Calculated properties

BaSrZn2Sn2 (space group P-3m1) / DFT (r2SCAN) / shear modulus G: 31.3 GPa / Young's modulus of elasticity: 75.0 GPa / Poisson's coefficient ν: 0.20 / mass density: 5.49 g/cm³ / bulk modulus of elasticity: 39.6 GPa / A^U: 0.49
IrNb3S8 (space group C2/c) / r2SCAN+rVV10 / shear modulus G: 29.6 GPa / Young's modulus of elasticity: 73.1 GPa / Poisson's coefficient ν: 0.23 / mass density: 5.22 g/cm³ / bulk modulus of elasticity: 36.0 GPa / A^U: 4.0
CsAlMo2O8 (space group P-3m1) / DFT (r2SCAN) / shear modulus G: 26.3 GPa / Young's modulus of elasticity: 63.6 GPa / Poisson's coefficient ν: 0.21 / mass density: 3.66 g/cm³ / bulk modulus of elasticity: 24.2 GPa / A^U: 2.4
C12H8Cl2N2Pb (space group C2/c) / r2SCAN+rVV10 / shear modulus G: 4.2 GPa / Young's modulus of elasticity: 11.4 GPa / Poisson's coefficient ν: 0.35 / mass density: 2.45 g/cm³ / bulk modulus of elasticity: 11.3 GPa / A^U: 4.0
Zn2CoWO6 (space group R3) / r2SCAN+U / shear modulus G: 66.3 GPa / Young's modulus of elasticity: 175 GPa / Poisson's coefficient ν: 0.32 / mass density: 7.26 g/cm³ / bulk modulus of elasticity: 162 GPa / A^U: 0.19
Sc4AsS4 (space group I4/m) / DFT (r2SCAN) / shear modulus G: 53.3 GPa / Young's modulus of elasticity: 131 GPa / Poisson's coefficient ν: 0.23 / mass density: 3.49 g/cm³ / bulk modulus of elasticity: 78.7 GPa / A^U: 0.44
Zn3BeTe4 (space group I-42m) / r2SCAN+rVV10 / shear modulus G: 28.7 GPa / Young's modulus of elasticity: 73.1 GPa / Poisson's coefficient ν: 0.28 / mass density: 5.59 g/cm³ / bulk modulus of elasticity: 54.4 GPa / A^U: 0.59
In2Ti3S8 (space group C2/m) / DFT (r2SCAN) / shear modulus G: 27.2 GPa / Young's modulus of elasticity: 72.2 GPa / Poisson's coefficient ν: 0.32 / mass density: 3.77 g/cm³ / bulk modulus of elasticity: 68.2 GPa / A^U: 0.93
Au4InSb3 (space group Cmmm) / DFT (r2SCAN) / shear modulus G: 19.8 GPa / Young's modulus of elasticity: 55.4 GPa / Poisson's coefficient ν: 0.39 / mass density: 11.4 g/cm³ / bulk modulus of elasticity: 87.7 GPa / A^U: 8.9
Hf2Co2Ir2ZnIn (space group P-4m2) / DFT (r2SCAN) / shear modulus G: 74.4 GPa / Young's modulus of elasticity: 196 GPa / Poisson's coefficient ν: 0.32 / mass density: 13.9 g/cm³ / bulk modulus of elasticity: 183 GPa / A^U: 0.94
TbRhSb (space group Pnma) / DFT (r2SCAN) / shear modulus G: 45.1 GPa / Young's modulus of elasticity: 120 GPa / Poisson's coefficient ν: 0.33 / mass density: 9.99 g/cm³ / bulk modulus of elasticity: 118 GPa / A^U: 0.39
V8CN2 (space group C2/m) / DFT (r2SCAN) / shear modulus G: 108 GPa / Young's modulus of elasticity: 283 GPa / Poisson's coefficient ν: 0.31 / mass density: 6.02 g/cm³ / bulk modulus of elasticity: 245 GPa / A^U: 0.32
Mo3NiPtN (space group P213) / DFT (r2SCAN) / shear modulus G: 148 GPa / Young's modulus of elasticity: 383 GPa / Poisson's coefficient ν: 0.29 / mass density: 12.1 g/cm³ / bulk modulus of elasticity: 305 GPa / A^U: 0.03
CaCuAs (space group P63/mmc) / DFT (r2SCAN) / shear modulus G: 49.6 GPa / Young's modulus of elasticity: 121 GPa / Poisson's coefficient ν: 0.22 / mass density: 4.98 g/cm³ / bulk modulus of elasticity: 66.7 GPa / A^U: 0.53
Ca2MgIn5 (space group I4/mmm) / DFT (r2SCAN) / shear modulus G: 30.7 GPa / Young's modulus of elasticity: 74.4 GPa / Poisson's coefficient ν: 0.21 / mass density: 5.57 g/cm³ / bulk modulus of elasticity: 43.0 GPa / A^U: 0.08
HfTiC (space group Pmmn) / DFT (r2SCAN) / shear modulus G: 95.0 GPa / Young's modulus of elasticity: 235 GPa / Poisson's coefficient ν: 0.24 / mass density: 8.90 g/cm³ / bulk modulus of elasticity: 143 GPa / A^U: 0.44